Relaxed structures from a DFT study of MoF6 adsorbed on Mo(110) precovered with 10.7 O per nm²

They can include metastable forms and reference structures, such as a clean host or a free molecule. Learned potentials proposed many of the starting structures, and made any amorphous part.

A slab (F6Mo65O12, net moment 1.4 μB), relaxed in rev-vdW-DF2 with the first 32 atoms held:
83
Lattice="10.9074 0 0 -3.6358 10.2836 0 0 0 25" pbc="T T F"
Mo 0 0 6
Mo 2.727 0 6
Mo 5.454 0 6
Mo 8.181 0 6
Mo -0.909 2.571 6
Mo 1.818 2.571 6
Mo 4.545 2.571 6
Mo 7.272 2.571 6
Mo -1.818 5.142 6
Mo 0.909 5.142 6
Mo 3.636 5.142 6
Mo 6.363 5.142 6
Mo -2.727 7.713 6
Mo 0 7.713 6
Mo 2.727 7.713 6
Mo 5.454 7.713 6
Mo 0.909 1.285 8.226
Mo 3.636 1.285 8.226
Mo 6.363 1.285 8.226
Mo 9.089 1.285 8.226
Mo 0 3.856 8.226
Mo 2.727 3.856 8.226
Mo 5.454 3.856 8.226
Mo 8.181 3.856 8.226
Mo -0.909 6.427 8.226
Mo 1.818 6.427 8.226
Mo 4.545 6.427 8.226
Mo 7.272 6.427 8.226
Mo -1.818 8.998 8.226
Mo 0.909 8.998 8.226
Mo 3.636 8.998 8.226
Mo 6.363 8.998 8.226
Mo 2.741 0.04 10.416
Mo 4.545 2.578 10.448
Mo 0.018 7.721 10.441
Mo 4.552 10.21 10.438
Mo -0.887 2.533 10.476
Mo 7.281 2.514 10.461
Mo 1.783 2.609 10.529
Mo -1.774 5.113 10.476
Mo 3.633 5.125 10.474
Mo 6.407 5.08 10.466
Mo 0.883 5.17 10.46
Mo 5.503 7.646 10.482
Mo -2.666 7.679 10.478
Mo 2.723 7.69 10.46
Mo -3.601 10.263 10.523
Mo 1.827 10.282 10.465
Mo 2.729 3.963 12.608
Mo 4.725 6.385 12.65
Mo 1.003 9.104 12.636
Mo -1.602 9.193 12.626
Mo 9.084 0.903 12.666
Mo 6.414 1.215 12.719
Mo 3.644 1.386 12.665
Mo 8.278 3.502 12.66
Mo 5.487 3.799 12.739
Mo -0.035 4.127 12.745
Mo 7.469 6.083 12.701
Mo 1.875 6.545 12.666
Mo 3.764 8.901 12.695
Mo -0.847 6.722 12.785
Mo 6.583 8.707 12.759
Mo 0.692 1.54 12.924
O 9.973 2.522 13.683
O 9.066 5.124 13.702
O -2.666 7.761 13.714
O 2.138 0.544 13.804
O 10.45 0.06 13.879
O 7.676 0.223 13.936
O 4.908 0.383 13.865
O 6.828 2.832 13.906
O 3.952 3.042 13.872
O 5.974 5.424 13.893
O 5.083 7.945 13.89
O 2.261 8.129 13.854
F 2.584 5.537 14.501
F -0.002 6.769 14.826
F 0.548 4.206 14.887
Mo 1.169 5.635 16.091
F 2.043 7.153 16.593
F 2.189 4.445 17.094
F -0.272 5.431 17.215

A slab (F6Mo65O12, net moment 1.3 μB), relaxed in rev-vdW-DF2 with the first 32 atoms held:
83
Lattice="10.9074 0 0 -3.6358 10.2836 0 0 0 25" pbc="T T F"
Mo 0 0 6
Mo 2.727 0 6
Mo 5.454 0 6
Mo 8.181 0 6
Mo -0.909 2.571 6
Mo 1.818 2.571 6
Mo 4.545 2.571 6
Mo 7.272 2.571 6
Mo -1.818 5.142 6
Mo 0.909 5.142 6
Mo 3.636 5.142 6
Mo 6.363 5.142 6
Mo -2.727 7.713 6
Mo 0 7.713 6
Mo 2.727 7.713 6
Mo 5.454 7.713 6
Mo 0.909 1.285 8.226
Mo 3.636 1.285 8.226
Mo 6.363 1.285 8.226
Mo 9.089 1.285 8.226
Mo 0 3.856 8.226
Mo 2.727 3.856 8.226
Mo 5.454 3.856 8.226
Mo 8.181 3.856 8.226
Mo -0.909 6.427 8.226
Mo 1.818 6.427 8.226
Mo 4.545 6.427 8.226
Mo 7.272 6.427 8.226
Mo -1.818 8.998 8.226
Mo 0.909 8.998 8.226
Mo 3.636 8.998 8.226
Mo 6.363 8.998 8.226
Mo 0.007 7.706 10.437
Mo 8.163 7.689 10.447
Mo 5.436 0.001 10.479
Mo -0.862 2.547 10.481
Mo 1.885 2.536 10.494
Mo 4.577 2.555 10.505
Mo 7.293 2.56 10.466
Mo -1.8 5.12 10.465
Mo 0.934 5.138 10.485
Mo 3.663 5.148 10.469
Mo 6.365 5.143 10.465
Mo 2.733 7.721 10.454
Mo 5.46 7.705 10.457
Mo -3.587 10.246 10.465
Mo -0.869 10.255 10.452
Mo 4.557 10.267 10.472
Mo 9.328 1.296 12.625
Mo -0.925 6.282 12.639
Mo 0.831 8.938 12.608
Mo 3.658 9.027 12.579
Mo 1.187 1.142 12.701
Mo 6.511 1.303 12.678
Mo 0.147 3.734 12.742
Mo 2.842 3.817 12.705
Mo 8.272 3.793 12.738
Mo 5.616 3.886 12.718
Mo 7.288 6.334 12.696
Mo 1.765 6.393 12.666
Mo 4.501 6.435 12.743
Mo -1.834 8.719 12.659
Mo 6.354 8.979 12.738
Mo 3.915 1.386 12.945
O -0.825 10.159 13.676
O 10.579 0.32 13.835
O 4.896 8.11 13.841
O 1.478 2.788 13.892
O 9.617 2.844 13.897
O 6.888 2.861 13.915
O 0.41 5.444 13.859
O 8.637 5.437 13.895
O 3.076 5.495 13.864
O 5.842 5.513 13.921
O 7.694 7.995 13.895
O 4.194 3.031 13.96
F 7.042 0.028 14.464
F 1.361 8.55 14.669
F 4.784 0.849 15.05
Mo 2.14 9.825 16.097
F 3.377 8.508 16.392
F 0.725 9.527 17.235
F 6.538 0.78 17.251

A slab (F6Mo65O12, net moment 0.3 μB), relaxed in rev-vdW-DF2 with the first 32 atoms held:
83
Lattice="10.9074 0 0 -3.6358 10.2836 0 0 0 25" pbc="T T F"
Mo 0 0 6
Mo 2.727 0 6
Mo 5.454 0 6
Mo 8.181 0 6
Mo -0.909 2.571 6
Mo 1.818 2.571 6
Mo 4.545 2.571 6
Mo 7.272 2.571 6
Mo -1.818 5.142 6
Mo 0.909 5.142 6
Mo 3.636 5.142 6
Mo 6.363 5.142 6
Mo -2.727 7.713 6
Mo 0 7.713 6
Mo 2.727 7.713 6
Mo 5.454 7.713 6
Mo 0.909 1.285 8.226
Mo 3.636 1.285 8.226
Mo 6.363 1.285 8.226
Mo 9.089 1.285 8.226
Mo 0 3.856 8.226
Mo 2.727 3.856 8.226
Mo 5.454 3.856 8.226
Mo 8.181 3.856 8.226
Mo -0.909 6.427 8.226
Mo 1.818 6.427 8.226
Mo 4.545 6.427 8.226
Mo 7.272 6.427 8.226
Mo -1.818 8.998 8.226
Mo 0.909 8.998 8.226
Mo 3.636 8.998 8.226
Mo 6.363 8.998 8.226
Mo 5.473 0 10.447
Mo 4.483 2.57 10.435
Mo 6.398 5.121 10.448
Mo -2.661 7.715 10.448
Mo -3.635 10.281 10.449
Mo -0.907 10.275 10.424
Mo 4.55 10.28 10.444
Mo 1.783 2.576 10.505
Mo 7.22 2.565 10.501
Mo 9.984 2.572 10.525
Mo -1.775 5.116 10.499
Mo 0.971 5.11 10.516
Mo 3.674 5.125 10.454
Mo 0.086 7.73 10.451
Mo 2.811 7.713 10.455
Mo 5.522 7.71 10.451
Mo 3.618 1.155 12.589
Mo 6.261 1.275 12.623
Mo 4.937 6.437 12.637
Mo 0.857 1.141 12.673
Mo 9.014 1.169 12.673
Mo 5.1 3.81 12.658
Mo 2.234 6.385 12.668
Mo -0.499 6.455 12.667
Mo 7.664 6.479 12.662
Mo -1.694 8.91 12.69
Mo 1.025 8.919 12.673
Mo 6.478 8.944 12.718
Mo 3.726 8.981 12.72
Mo 7.776 3.851 12.814
Mo -0.436 3.863 12.945
Mo 2.329 3.739 12.961
O 3.646 5.128 13.662
O 6.396 5.102 13.662
O -1.813 5.268 13.735
O 0.839 5.288 13.785
O 10.354 0.306 13.888
O 7.524 0.374 13.867
O 0.884 2.723 13.886
O 9.048 2.79 13.892
O 2.348 8.02 13.876
O 5.076 8.021 13.894
O 7.844 8.041 13.925
O -0.339 8.066 13.9
F 2.285 0.391 14.219
F 5.557 2.36 14.418
F 3.054 3.125 15.095
Mo 3.9 1.398 15.45
F 1.136 10.068 15.679
F 2.505 1.021 16.595
F 4.948 2.224 16.731

A slab (F6Mo65O12, net moment 1.3 μB), relaxed in rev-vdW-DF2 with the first 32 atoms held:
83
Lattice="10.9074 0 0 -3.6358 10.2836 0 0 0 25" pbc="T T F"
Mo 0 0 6
Mo 2.727 0 6
Mo 5.454 0 6
Mo 8.181 0 6
Mo -0.909 2.571 6
Mo 1.818 2.571 6
Mo 4.545 2.571 6
Mo 7.272 2.571 6
Mo -1.818 5.142 6
Mo 0.909 5.142 6
Mo 3.636 5.142 6
Mo 6.363 5.142 6
Mo -2.727 7.713 6
Mo 0 7.713 6
Mo 2.727 7.713 6
Mo 5.454 7.713 6
Mo 0.909 1.285 8.226
Mo 3.636 1.285 8.226
Mo 6.363 1.285 8.226
Mo 9.089 1.285 8.226
Mo 0 3.856 8.226
Mo 2.727 3.856 8.226
Mo 5.454 3.856 8.226
Mo 8.181 3.856 8.226
Mo -0.909 6.427 8.226
Mo 1.818 6.427 8.226
Mo 4.545 6.427 8.226
Mo 7.272 6.427 8.226
Mo -1.818 8.998 8.226
Mo 0.909 8.998 8.226
Mo 3.636 8.998 8.226
Mo 6.363 8.998 8.226
Mo -0.902 10.276 10.437
Mo 7.254 10.26 10.447
Mo 5.46 0.008 10.454
Mo -0.86 2.533 10.465
Mo 1.858 2.543 10.451
Mo 4.528 2.572 10.478
Mo 7.283 2.554 10.472
Mo -1.772 5.118 10.481
Mo 0.976 5.107 10.494
Mo 3.669 5.127 10.505
Mo 6.384 5.131 10.466
Mo -2.709 7.691 10.466
Mo 0.025 7.709 10.485
Mo 2.754 7.718 10.469
Mo 5.456 7.714 10.465
Mo 4.551 10.276 10.457
Mo 3.558 1.226 12.605
Mo 6.385 1.314 12.58
Mo 8.418 3.867 12.625
Mo -1.833 8.853 12.639
Mo 0.892 1.006 12.661
Mo 9.081 1.266 12.737
Mo 0.278 3.712 12.701
Mo 5.602 3.874 12.68
Mo -0.762 6.304 12.741
Mo 1.933 6.388 12.705
Mo 7.363 6.364 12.738
Mo 4.707 6.456 12.718
Mo 6.379 8.904 12.696
Mo 0.856 8.963 12.666
Mo 3.592 9.005 12.742
Mo 3.008 3.955 12.944
O 1.902 2.446 13.675
O 7.622 0.396 13.842
O 9.67 2.891 13.834
O 10.42 0.281 13.896
O 0.569 5.359 13.892
O 5.98 5.431 13.917
O 8.707 5.415 13.897
O -0.499 8.014 13.859
O 7.728 8.008 13.895
O 2.167 8.066 13.865
O 4.934 8.083 13.921
O 3.284 5.601 13.959
F 6.134 2.598 14.466
F 4.089 0.833 14.666
F 3.877 3.418 15.048
Mo 4.864 2.108 16.096
F 6.094 0.784 16.392
F 3.442 1.817 17.225
F 5.627 3.339 17.257

A slab (F6Mo65O12, net moment 1.3 μB), relaxed in rev-vdW-DF2 with the first 32 atoms held:
83
Lattice="10.9074 0 0 -3.6358 10.2836 0 0 0 25" pbc="T T F"
Mo 0 0 6
Mo 2.727 0 6
Mo 5.454 0 6
Mo 8.181 0 6
Mo -0.909 2.571 6
Mo 1.818 2.571 6
Mo 4.545 2.571 6
Mo 7.272 2.571 6
Mo -1.818 5.142 6
Mo 0.909 5.142 6
Mo 3.636 5.142 6
Mo 6.363 5.142 6
Mo -2.727 7.713 6
Mo 0 7.713 6
Mo 2.727 7.713 6
Mo 5.454 7.713 6
Mo 0.909 1.285 8.226
Mo 3.636 1.285 8.226
Mo 6.363 1.285 8.226
Mo 9.089 1.285 8.226
Mo 0 3.856 8.226
Mo 2.727 3.856 8.226
Mo 5.454 3.856 8.226
Mo 8.181 3.856 8.226
Mo -0.909 6.427 8.226
Mo 1.818 6.427 8.226
Mo 4.545 6.427 8.226
Mo 7.272 6.427 8.226
Mo -1.818 8.998 8.226
Mo 0.909 8.998 8.226
Mo 3.636 8.998 8.226
Mo 6.363 8.998 8.226
Mo 1.79 2.565 10.416
Mo 3.665 5.122 10.443
Mo -2.685 7.724 10.435
Mo 0.059 7.729 10.409
Mo -0.904 10.267 10.447
Mo 8.19 0 10.479
Mo 4.508 2.539 10.462
Mo -0.911 2.59 10.545
Mo 7.243 2.568 10.502
Mo -1.787 5.116 10.514
Mo 0.954 5.118 10.505
Mo 6.368 5.103 10.455
Mo 2.804 7.695 10.457
Mo 5.512 7.703 10.465
Mo -3.628 10.281 10.464
Mo 1.841 10.272 10.477
Mo 0.919 1.161 12.631
Mo 3.601 1.218 12.583
Mo -0.591 6.541 12.59
Mo 7.606 6.504 12.638
Mo 1.007 8.932 12.603
Mo 9.019 1.21 12.731
Mo 2.535 3.637 12.659
Mo 5.177 3.774 12.671
Mo 2.161 6.394 12.704
Mo 4.874 6.423 12.675
Mo 3.779 8.952 12.719
Mo 6.497 8.961 12.733
Mo 6.326 1.278 12.751
Mo 7.871 3.839 12.806
Mo -1.668 8.973 12.831
Mo -0.384 3.978 13.007
O 6.422 5.132 13.642
O 3.594 5.088 13.676
O -1.845 5.335 13.713
O 1.061 2.858 13.764
O 0.657 5.567 13.813
O 7.614 0.315 13.93
O 10.434 0.345 13.879
O 9.164 2.836 13.943
O 2.297 8.041 13.852
O 5.104 8.012 13.914
O 7.854 8.002 13.939
O 4.821 0.225 13.952
F 5.949 2.638 14.334
F 3.165 1.81 14.711
F -1.053 9.431 14.831
Mo 4.001 0.295 15.799
F 1.172 9.021 16.352
F 5.288 1.312 16.659
F 2.666 0.705 16.997

A slab (F6Mo65O12), relaxed in rev-vdW-DF2 with the first 32 atoms held:
83
Lattice="10.9074 0 0 -3.6358 10.2836 0 0 0 25" pbc="T T F"
Mo 0 0 6
Mo 2.727 0 6
Mo 5.454 0 6
Mo 8.181 0 6
Mo -0.909 2.571 6
Mo 1.818 2.571 6
Mo 4.545 2.571 6
Mo 7.272 2.571 6
Mo -1.818 5.142 6
Mo 0.909 5.142 6
Mo 3.636 5.142 6
Mo 6.363 5.142 6
Mo -2.727 7.713 6
Mo 0 7.713 6
Mo 2.727 7.713 6
Mo 5.454 7.713 6
Mo 0.909 1.285 8.226
Mo 3.636 1.285 8.226
Mo 6.363 1.285 8.226
Mo 9.089 1.285 8.226
Mo 0 3.856 8.226
Mo 2.727 3.856 8.226
Mo 5.454 3.856 8.226
Mo 8.181 3.856 8.226
Mo -0.909 6.427 8.226
Mo 1.818 6.427 8.226
Mo 4.545 6.427 8.226
Mo 7.272 6.427 8.226
Mo -1.818 8.998 8.226
Mo 0.909 8.998 8.226
Mo 3.636 8.998 8.226
Mo 6.363 8.998 8.226
Mo 2.718 0.013 10.436
Mo 1.841 10.275 10.434
Mo 4.565 10.254 10.445
Mo -0.867 2.545 10.484
Mo 1.821 2.542 10.474
Mo 4.53 2.575 10.482
Mo 7.267 2.562 10.463
Mo -1.772 5.117 10.488
Mo 0.961 5.115 10.468
Mo 3.655 5.12 10.482
Mo 6.371 5.139 10.47
Mo -2.705 7.705 10.488
Mo 0.018 7.715 10.469
Mo 2.746 7.694 10.48
Mo 5.461 7.709 10.465
Mo 7.264 10.281 10.47
Mo 3.705 1.241 12.639
Mo 6.385 1.241 12.556
Mo 8.272 3.842 12.632
Mo -1.808 8.961 12.645
Mo 9.078 1.239 12.705
Mo -0.746 6.309 12.723
Mo 1.913 6.42 12.655
Mo 4.683 6.429 12.701
Mo 7.375 6.404 12.72
Mo 6.364 8.908 12.71
Mo 0.864 8.976 12.654
Mo 3.612 9.004 12.744
Mo 0.947 1.095 12.795
Mo 0.16 3.89 12.756
Mo 2.801 3.933 12.754
Mo 5.666 3.87 12.826
O 2.3 2.228 13.755
O 5.09 2.235 13.808
O 9.602 2.886 13.792
O -0.491 7.988 13.832
O 10.428 0.286 13.886
O 7.619 0.403 13.883
O 8.717 5.424 13.867
O 3.218 5.492 13.879
O 5.989 5.466 13.933
O 7.758 8.046 13.873
O 2.169 8.05 13.852
O 4.939 8.061 13.922
F 0.683 4.195 14.852
F 0.648 1.96 16.247
F 2.661 3.61 16.481
Mo 0.833 3.728 16.791
F -1.005 3.89 16.876
F 1.016 5.544 17.091
F 0.992 3.273 18.561

A slab (Mo64O12), relaxed in rev-vdW-DF2 with the first 32 atoms held:
76
Lattice="10.9074 0 0 -3.6358 10.2836 0 0 0 25" pbc="T T F"
Mo 0 0 6
Mo 2.727 0 6
Mo 5.454 0 6
Mo 8.181 0 6
Mo -0.909 2.571 6
Mo 1.818 2.571 6
Mo 4.545 2.571 6
Mo 7.272 2.571 6
Mo -1.818 5.142 6
Mo 0.909 5.142 6
Mo 3.636 5.142 6
Mo 6.363 5.142 6
Mo -2.727 7.713 6
Mo 0 7.713 6
Mo 2.727 7.713 6
Mo 5.454 7.713 6
Mo 0.909 1.285 8.226
Mo 3.636 1.285 8.226
Mo 6.363 1.285 8.226
Mo 9.089 1.285 8.226
Mo 0 3.856 8.226
Mo 2.727 3.856 8.226
Mo 5.454 3.856 8.226
Mo 8.181 3.856 8.226
Mo -0.909 6.427 8.226
Mo 1.818 6.427 8.226
Mo 4.545 6.427 8.226
Mo 7.272 6.427 8.226
Mo -1.818 8.998 8.226
Mo 0.909 8.998 8.226
Mo 3.636 8.998 8.226
Mo 6.363 8.998 8.226
Mo 0.006 7.715 10.448
Mo 2.768 7.697 10.429
Mo 1.811 10.279 10.446
Mo 4.562 10.26 10.45
Mo -0.879 2.547 10.495
Mo 1.865 2.549 10.488
Mo 4.556 2.556 10.484
Mo 7.283 2.555 10.464
Mo -1.809 5.129 10.481
Mo 0.932 5.137 10.481
Mo 3.659 5.136 10.479
Mo 6.364 5.14 10.477
Mo 5.476 7.693 10.458
Mo 8.176 7.713 10.471
Mo -3.597 10.247 10.473
Mo -0.889 10.261 10.47
Mo 6.531 1.286 12.628
Mo 9.221 1.277 12.649
Mo -0.92 6.343 12.64
Mo 1.004 8.93 12.555
Mo 3.632 9.015 12.573
Mo 1.084 1.229 12.704
Mo 0.104 3.754 12.734
Mo 2.827 3.792 12.719
Mo 5.562 3.846 12.72
Mo 8.26 3.823 12.74
Mo 1.77 6.375 12.67
Mo 7.268 6.356 12.719
Mo 6.371 8.985 12.724
Mo 3.804 1.246 12.802
Mo 4.498 6.421 12.75
Mo -1.758 8.819 12.794
O 10.543 0.345 13.843
O -0.344 9.857 13.819
O 1.435 2.822 13.909
O 4.17 2.829 13.908
O 6.866 2.822 13.889
O 9.573 2.848 13.896
O 0.385 5.45 13.858
O 3.078 5.482 13.886
O 5.839 5.481 13.922
O 8.63 5.468 13.896
O 7.725 8.027 13.903
O 4.866 8.143 13.853
